Calculated properties

## Y2O3 in C2/m
HSE06 results
electron effective mass: 0.76 m_0

## Sn4PtS10 in C2/m
LDA results
electron effective mass: 0.53 m_0

## Cs2KRbTeSe5 in Cm
SCAN results
electron effective mass: 0.55 m_0

## Ge4Zn2O4BrCl3 in P1
r²SCAN+rVV10 results
electron effective mass: 0.64 m_0

## ordered MoSe0.5Te1.5 in C2/m
vdW-DF-C09 results
remark: doubtful
electron effective mass: 0.55 m_0

## Mg2Zn2S3Te in Cm
r²SCAN+rVV10 results
electron effective mass: 0.22 m_0

## Zn4P2BrCl in I-4
AM05 results
electron effective mass: 0.18 m_0

## ordered Hg0.4Zn0.6Te in R3m
r2SCAN results
electron effective mass: 0.05 m_0

## CrSeI in P21/m, ultrathin sheet, 1 layer
r2SCAN results
electron effective mass: 0.55 m_0

## Cd2Zn2Hg2S3Se3 in Cm
v2-sregTM results
electron effective mass: 0.08 m_0

## CaZrAsPO8 in Cm
r2SCAN results
electron effective mass: 1.23 m_0

## ordered InSe0.75S0.25 in Pm
LDA results
electron effective mass: 0.08 m_0

## ordered BaSe0.75Te0.25 in I4/mmm
TASK results
remark: doubtful
electron effective mass: 0.41 m_0

## W2SnS4Se2 in Cm
LDA results
remark: doubtful
electron effective mass: 0.51 m_0

## Lu2Cu2SrPbSe6 in Amm2
HISS results
electron effective mass: 0.57 m_0

## Cd2HgS2Se in Cmc21
PBEsol results
electron effective mass: 0.05 m_0

## Al2GeSe in I-42d
LDA results
electron effective mass: 0.33 m_0

## KSnH in P21/m
HLE16 results
electron effective mass: 0.23 m_0

## Pb2FeTaO6 in I4/m
HSE06 results
remark: not the ground state; doubtful
electron effective mass: 0.88 m_0

## ordered InTe0.5Se0.5 in P-3m1
TASK results
electron effective mass: 0.17 m_0

## SrCaSCl2 in P2/m
HSE06+D3(BJ) results
electron effective mass: 0.65 m_0

## LiMgH3 in R-3
r2SCAN results
electron effective mass: 0.52 m_0

## Mg2Sc2MnS6 in C2/m
r2SCAN results
electron effective mass: 0.58 m_0

## Pb6Se3STe2 in C2
r2SCAN results
remark: doubtful
electron effective mass: 0.16 m_0